Simulation summary

When the gas-phase protolysis MoH(O)2I + H2 → MoH2(O)2 + HI is calculated with collision-limit rate theory on PBE0-D3(BJ)//ωB97X-D3(BJ) (remark: the same calculation in ωB97M-V missed its lab check on rates; no saddle was found, and the real rate may be far lower), the log10 of an upper bound on the rate constant in cm³ molecule⁻¹ s⁻¹ (100 °C, high-pressure limit) is -28.2, the log10 of an upper bound on the rate constant in cm³ molecule⁻¹ s⁻¹ (200 °C, high-pressure limit) is -24.0, the log10 of an upper bound on the rate constant in cm³ molecule⁻¹ s⁻¹ (300 °C, high-pressure limit) is -21.3 and the log10 of an upper bound on the rate constant in cm³ molecule⁻¹ s⁻¹ (400 °C, high-pressure limit) is -19.5.
We ran rev-vdW-DF2 on the decomposition of surface-bound SiH2I2 to surface-bound SiHI2 and H on Si-terminated PtSi(011) (b < a < c) bearing an Si precoverage of 15.8 per nm² (simulation cell of 1.58 nm² in the surface plane) (remark: the search may have missed a lower arrangement of the layer) and found that its Si-H distance in the transition state (breaking bond) is 1.68 Å, its magnitude of the transition state's imaginary frequency (rigid slab) is 190 cm-1, its net Bader charge on the adsorbate in the transition state is -0.34 e and its zero-point correction to the forward barrier is -0.10 eV.
When the etch step (*Si)(*SiH)2SiH + Br(g) → (*Si)(*SiH)2Si• + HBr(g) (Br• taking H) on H-terminated Si(110) (one H per surface Si atom) (periodic slab with a lateral area of 1.25 nm²) is calculated with RPBE//r2SCAN+rVV10 (remark: not checked against measurements; without the halogen atom's spin-orbit coupling), the reaction energy (from the separated reactants to the separated products) is -0.54 eV and the reaction energy (from the separated reactants to the adsorbed products, before desorption) is -0.58 eV.
When NbN (niobium nitride) in Fm-3m (triaxial tension, σ1 = σ2 = σ3) is calculated with PBEsol (remark: in r2SCAN the structure is unstable, or nearly so, even before it's strained), the hydrostatic tensile stress (at 12% mean linear strain) is 52.9 GPa, the hydrostatic tensile stress (at 14% mean linear strain) is 54.1 GPa, the hydrostatic tensile stress (at 16% mean linear strain) is 54.3 GPa, the hydrostatic tensile stress (at 18% mean linear strain) is 53.8 GPa and the hydrostatic tensile stress (at 20% mean linear strain) is 52.7 GPa.
We ran r²SCAN on Sr on Zr's site next to Ti on Zr's site in monoclinic ZrO2 in P21/c (in its lowest form at each charge) (remark: the pair may not be bound; not checked against measurements) and found that its relaxation volume (charge -3, Fermi level at the valence band top) is 15.5 Å³ and its relaxation volume (charge -3, Fermi level at the conduction band bottom) is 15.1 Å³.
We ran harmonic transition-state theory on RPBE//rev-vdW-DF2 on Zn(C2H5)2_ads → Zn(C2H5)_ads + C2H5_ads on the Mo(110) slab (areal density of preadsorbed C2H5 = 3.6 nm⁻²) (simulation cell of 1.12 nm² in the surface plane) (remark: the layer rearranges into a higher form than its reference, and a lower one may exist; an adsorbed state may be short-lived; may be too fast, as any rise to the separated fragments isn't counted; the reactant is unbound in this method, so this means little) and found that its log10 of the forward rate constant in s⁻¹ (200 °C) is 13.0, its log10 of the forward rate constant in s⁻¹ (300 °C) is 13.1 and its log10 of the forward rate constant in s⁻¹ (400 °C) is 13.1.
We ran transition-state theory with Eckart tunneling on PBE0-D3(BJ)//ωB97X-D3(BJ) on the gas-phase abstraction Rh(C2H4)2(acac) + Br → Rh(CH3C(O)CHC(CH2)O)(C2H4)2 + HBr (acac: acetylacetonate) (remark: not checked against measurements; the pair may be trapped as a complex) and found that its log10 of the rate constant in cm³ molecule⁻¹ s⁻¹ (100 °C, high-pressure limit) is -13.4, its log10 of the rate constant in cm³ molecule⁻¹ s⁻¹ (200 °C, high-pressure limit) is -13.0, its log10 of the rate constant in cm³ molecule⁻¹ s⁻¹ (300 °C, high-pressure limit) is -12.7 and its log10 of the rate constant in cm³ molecule⁻¹ s⁻¹ (400 °C, high-pressure limit) is -12.5.
When an ordered monolayer of the phosphonic acid C12H24F3O3P (R-PO(OH)2 → RPO3H* + ½ H2, R = 12,12,12-trifluorododecyl) on bare Cu(100) (3.94 molecules per nm², 1 per cell) is calculated with optB88-vdW on rev-vdW-DF2 geometries (remark: this kind of calculation missed its lab check; such changes were mostly too negative; noisy by about 0.05 eV), the change in work function on coating is 0.03 eV.
When a Si atom (bonded to 1 F at 1.65 Å, 1 N at 1.76 Å and 2 Si at 2.35 to 2.42 Å; bonded to the added F; 1.1 Å into the Si from the interface) at an N vacancy with added 2 F (charge +1; 0.2 Å into the Si from the interface) in a stack of Si3N4 on (001) silicon is calculated with PBEsol ΔSCF on HSE06 geometries (remark: atoms' shifts narrowly missed their lab check; one small model of the interface; the frozen core made Si's shifts 12% too large in test molecules), the core-level Si 2p binding-energy shift (relative to the same atom without the defect) is 0.55 eV, the initial-state part of the Si 2p shift (relative to the same atom without the defect) is 0.43 eV and the final-state (screening) part of the Si 2p shift (relative to the same atom without the defect) is 0.12 eV.
We ran LAK with a full core hole on r2SCAN geometries on an O atom (neighbours Ga at 1.82 Å (which has 4 O), Zn at 1.99 Å (4 O), In at 2.09 Å (5 O); 2.85 Å from the defect) at an O vacancy (charge +2; the missing O was bonded to 2 In and 1 Ga; nearest metals In at 2.2 Å, Ga at 2.9 Å, Zn at 3.2 Å, In at 3.4 Å and Ga at 3.8 Å) in amorphous indium gallium zinc oxide with an atomic ratio of In:Ga:Zn = 2:1:1 (1 eV smearing, energy calibration from the experimental ZnO peak position) (remark: such values missed their lab check; a learned potential made the glass) and found that its onset of the O K-edge absorption (where the cross-section reaches 0.25 Mb) is 531.33 eV, its centroid of the O K-edge absorption (over 528 to 548 eV) is 538.43 eV, its peak energy of the O K-edge absorption (1st of 3 peaks) is 535.8 eV, its peak energy of the O K-edge absorption (2nd of 3 peaks) is 538.0 eV and its peak energy of the O K-edge absorption (3rd of 3 peaks) is 542.0 eV.
We ran RPBE//rev-vdW-DF2 on the SiH3CH3* → CH3* + SiH3* step on a mixed Ni/Si-terminated NiSi(111) slab carrying 1.3 co-adsorbed iPr-amd per nm² (1.54 nm² cell, iPr-amd: N,N'-diisopropylacetamidinate) (remark: only an estimate, as no saddle converged) and found that its reverse activation barrier from the separately adsorbed products is 2.29 eV and its energy of the transition state relative to the gas-phase reactant is 1.92 eV.
We ran TASK on r2SCAN geometries on Zn2SnO4 (P4122) with Sb on 6.25% of the Zn sites (1.5×10²¹ cm⁻³) (periodic array of neutral dopants, site beside 4 O, at the undoped r2SCAN lattice, site symmetry 2, no spin-orbit coupling) (remark: not checked against measurements; the Fermi level is uncertain) and found that its Fermi level above the conduction band edge is 0.876 eV.